First-principles data

Within PET-OMat-S (machine-learned potential), tetragonal Pd$_2$Ir$_3$ (I4/mmm) is found to have an elastic stiffness constant C$_{44}$ of 145.1 GPa, a Poisson's ratio (Hill) of 0.292, a longitudinal wave velocity of the polycrystalline aggregate of 4.870 km s⁻¹, a polycrystalline transverse sound velocity of 2.639 km s⁻¹ and a Debye temperature derived from elastic moduli of 357.4 K.
Within MN15-L, trigonal NiZn$_2$Li$_3$Na$_3$O$_6$ (P31m) is found to have a largest atomic spin magnetic moment of 1.725 Bohr magnetons.
Within MN15-L, cubic RuTi$_3$ (Fm$\bar{3}$m) (remark: doubtful) is found to have a density of electronic states g(E) within roughly 0.2 eV on either side of the Fermi level of 0.675 states/eV per atom, an average Fermi velocity of 4.109 10⁵ m/s, an electron spin polarization in an energy window around E$_F$ of -24.39 % and a largest atomic spin magnetic moment of 1.417 Bohr magnetons.
cubic RhRuTiB (F$\bar{4}$3m) was studied in MS2, where its density of electronic states g(E) within roughly 0.2 eV on either side of the Fermi level equals 0.113 states/eV per atom.
Within PET-OMat-S (machine-learned potential), cubic Fe$_2$Nb (Fd$\bar{3}$m) is found to have a K$_0$ of 140 GPa.
Within DFT-PBEsol, monoclinic IrOs$_2$ (C2/m) (cell parameters taken from Fe$_2$Ir) (remark: doubtful: a control may not isolate what it is meant to, or may not be quite as described) is found to have a density of electronic states g(E) within roughly 0.2 eV on either side of the Fermi level of 0.693 states/eV per atom.
Within SevenNet-0 (machine-learned potential), orthorhombic VZr$_2$N$_3$ (Immm) (-0.5% strain applied along the [100] axis) is found to have an E(ε) − E(0) of 0.210 meV atom⁻¹ and a uniaxial normal stress (compression negative) of -1.179 GPa.
monoclinic SrGe$_5$Te$_6$ (C2/m) was studied in DFT-PBEsol, where its formation energy from the elements equals -0.3 eV/atom.
Ni3B2 (Immm) (-1% uniaxial strain along [001]) was studied in DFT-r2SCAN, where its largest Ni–ligand distance in the first coordination shell equals 2.763 Å and its mean transverse strain ε$_{trans}$ equals 0.289 %.
Within MACE-MPA-0 (machine-learned potential), rhombohedral OsCsBr$_6$ (R$\bar{3}$m) (remark: without LO-TO splitting) is found to have a highest phonon wavenumber at q = 0 (without LO–TO splitting) of 215 cm^-1.
hexagonal NbSe (P6$_3$/mmc) was studied in DFT-r2SCAN, where its density of electronic states g(E) within roughly 0.2 eV on either side of the Fermi level equals 0.743 states/eV per atom, its average Fermi velocity equals 4.941 10⁵ m/s, its G$_{VRH}$ equals 83.19 GPa, its VRH Young's modulus equals 211.9 GPa, its elastic stiffness constant C$_{11}$ equals 211.1 GPa and its elastic stiffness constant C$_{12}$ equals 107.4 GPa.
Within r2SCAN+rVV10, rhombohedral LaBaNO (R3m) is found to have a computed min. direct gap of 1.175 eV.